First-principles data

r2SCAN with spin–orbit coupling gives CrFeRh (P-6m2) an orbital moment μ_L of Cr for spins parallel to the c axis of 0.008 μ_B, an orbital moment μ_L of Fe for spins parallel to the c axis of 0.054 μ_B, a m_orb(Cr) for M ∥ a of -0.005 μ_B and a m_orb(Fe) for M ∥ a of 0.054 μ_B.
r2SCAN with spin–orbit coupling predicts that KMnAcCl6 (P-31c) has an orbital moment μ_L of Mn for spins parallel to the c axis of 0.004 μ_B and an orbital magnetic moment of manganese with spins along [1 −1 0] of 0.004 μ_B.
r2SCAN with spin–orbit coupling predicts that MnAu3Zn4 (I4/mmm) has an orbital moment μ_L of Mn for spins parallel to the c axis of 0.023 μ_B and a m_orb(Mn) for M ∥ a of -0.002 μ_B.
r2SCAN with spin–orbit coupling gives CsGdTe2 (R-3m) a μ_orb of Gd (spins ∥ [0.29 0.57 1]) of 0.022 μ_B.
r2SCAN with spin–orbit coupling gives TiMn4Pt15 (P4/mmm) an orbital moment μ_L of Ti for spins parallel to the c axis of 0.004 μ_B and an orbital magnetic moment of titanium with spins along [110] of 0.003 μ_B.
r2SCAN with spin–orbit coupling gives YTiAs (I4/mmm) an orbital magnetic moment of titanium with spins along [1 −1 0] of -0.016 μ_B and an orbital magnetic moment of titanium with spins along [110] of -0.022 μ_B.
r2SCAN with spin–orbit coupling gives TiMn (Pm-3m) an orbital moment μ_L of Mn for spins parallel to the c axis of 0.010 μ_B and a m_orb(Mn) for M ∥ a of 0.010 μ_B.
r2SCAN with spin–orbit coupling predicts that La12Co6Ge (Im-3) has a m_orb(La) for M ∥ b of -0.005 μ_B, an orbital moment μ_L of La for spins parallel to the c axis of -0.004 μ_B and an orbital moment μ_L of Co for spins parallel to the c axis of 0.044 μ_B.
r2SCAN with spin–orbit coupling gives Sc3Mn2Si3 (Cmcm) a m_orb(Mn) for M ∥ a of 0.013 μ_B and an orbital moment μ_L of Mn for spins parallel to the c axis of 0.013 μ_B.
r2SCAN with spin–orbit coupling gives TiV5Sn2 (P-4m2) a μ_orb of Ti (spins ∥ [−0.18 −0.18 1]) of -0.012 μ_B and a μ_orb of Ti (spins ∥ [1 1 0.35]) of -0.008 μ_B.
r2SCAN with spin–orbit coupling gives BaMnS2 (P4/nmm) an orbital magnetic moment of manganese with spins along [110] of 0.007 μ_B and an orbital magnetic moment of manganese with spins along [1 −1 0] of 0.007 μ_B.
r2SCAN with spin–orbit coupling gives NH4MnAs3S6 (R3) a μ_orb of Mn (spins ∥ [1 0.44 0.23]) of 0.005 μ_B and a μ_orb of Mn (spins ∥ [0.08 1 0.01]) of 0.005 μ_B.